Computed values

When AgRhF5 (C2/c) is calculated with DFT (r2SCAN), the electron occupation of the 4d subshell per silver atom is 9.7, the mean energy of the filled silver 4d states measured from the valence band edge is -1.18 eV, the electron occupation of the 4d subshell per rhodium atom is 6.7, the mean energy of the filled rhodium 4d states measured from the valence band edge is -3.28 eV, the electron occupation of the 2p subshell per fluorine atom is 5.5 and the mean energy of the filled fluorine 2p states measured from the valence band edge is -4.33 eV.
When C9H5ClN2O2 (P-1) is calculated with r²SCAN+rVV10, the electron occupation of the 2p subshell per carbon atom is 2.5, the mean energy of the filled carbon 2p states measured from the valence band edge is -5.91 eV, the electron occupation of the 1s subshell per hydrogen atom is 0.6, the mean energy of the filled hydrogen 1s states measured from the valence band edge is -6.36 eV, the electron occupation of the 2p subshell per oxygen atom is 4.1 and the mean energy of the filled oxygen 2p states measured from the valence band edge is -5.65 eV.
We ran DFT (r2SCAN) on TlBeScS3 (Cmcm) and found that its electron occupation of the 6s subshell per thallium atom is 1.9, its mean energy of the filled thallium 6s states measured from the valence band edge is -4.29 eV, its electron occupation of the 6p subshell per thallium atom is 0.8, its electron occupation of the 3d subshell per scandium atom is 1.6, its electron occupation of the 3p subshell per sulfur atom is 4.7 and its mean energy of the filled sulfur 3p states measured from the valence band edge is -2.58 eV.
We ran r²SCAN+rVV10 on YbBiCl6 (C2) and found that its electron occupation of the 3p subshell per chlorine atom is 5.4 and its mean energy of the filled chlorine 3p states measured from the valence band edge is -1.69 eV.